First-principles data

1. Al diffusion along the Σ3(111)[11̄0] symmetric tilt GB in fcc Rh: RPBE (remark: the same calculation in r2SCAN missed its lab check) energy of substitutional Al relative to the lowest-energy Al configuration there 0.00 eV, energy difference between the substitutional Al–vacancy pair on Rh sites and the most stable state of Al there 1.44 eV
2. Al diffusion along the Σ13 (431)[-111] symmetric tilt grain boundary in fcc Cu: DFT-PBEsol (remark: the same calculation in r2SCAN missed its lab check) energy of substitutional Al relative to the lowest-energy Al configuration there 0.00 eV, energy difference between the substitutional Al–vacancy pair on Cu sites and the most stable state of Al there 0.18 eV, energy of the Al interstitial/interstitialcy relative to the lowest-energy Al configuration there 0.21 eV